Simulation summary

formula	space group	system	method	remark	result
Ca2BaSiO5	P-42m, #111	-	r²SCAN	doubtful	directionally averaged hole effective mass (harmonic mean) 0.898 mₑ
ZnGeAsSb	Cc	-	HSE	-	calculated Eg 0.6 eV
Sc3H2FBr3I3	Cm, #8	-	LDA	doubtful: it includes the strain energy of another functional's geometry	formation energy per atom -1.8 eV atom⁻¹
VMgO3	Cmcm, #63	+0.8% (100) biaxial strain	r²SCAN	-	net magnetization 0.2 μ_B/atom
awaruite (FeNi3)	-	-	r²SCAN	-	lowest ω_opt(Γ) (< 0 if imaginary) 215.6 1/cm
Al3WTa2	R-3m, #166	-	optB86b-vdW	-	mean density of states in a window of roughly ±0.2 eV centred on EF 0.635 states/eV per atom
BaCuInSn2	Imm2	-	r²SCAN	-	mass per unit volume 6.891 g cm⁻³; mean nearest-neighbour distance 2.844 Å; lattice constant a 4.783 Å; unit cell dimension b 4.920 Å; length of lattice vector c 11.33 Å; average nearest-neighbor distance at the 5-coordinate Cu site 2.680 Å
CaTe	F-43m, #216	at 1.5 GPa	GGA-PBEsol	without LO-TO splitting	top zone-centre optical mode 192 1/cm
NiZn5O6	C2/m, #12	-	GGA-PBEsol	-	maximum local spin moment 1.530 μB
ZnAl2B6	P6/mmm	-	PET-OMat-S (machine-learned potential)	-	mean atomic volume 9 Å³/atom
TaSb2N3	P4/mmm, #123	-	HSE	-	mean atomic volume 14 Å³/atom
Pb5SSe3Te	R3m	-	LDA	doubtful	directionally averaged hole effective mass (harmonic mean) 0.101 mₑ
breithauptite (NiSb)	P63/mmc	-	MS2	-	calculated Eg 0.0 eV
PtCaN	P42/mmc, #131	(110) in-plane biaxial strain of +4.5%, no out-of-plane cell relaxation	r²SCAN	-	mean nearest-neighbour distance 2.179 Å; shortest bond length from N to its first coordination sphere 1.933 Å; maximum first-shell N–neighbour separation r_max 1.933 Å
CaNi2Si	Pmmn	on the lattice of BaNi2Si	r²SCAN	-	lowest ω_opt(Γ) (< 0 if imaginary) 64.18 1/cm
Zr3S2Se3Te	P3m1	-	rVV10	-	mean density of states in a window of roughly ±0.2 eV centred on EF 0.224 states/eV per atom; Hill-averaged shear modulus GH 21.15 GPa; Hill Young's modulus EH 52.71 GPa; elastic tensor component C11 100.5 GPa; elastic tensor component C12 22.37 GPa; elastic tensor component C13 12.45 GPa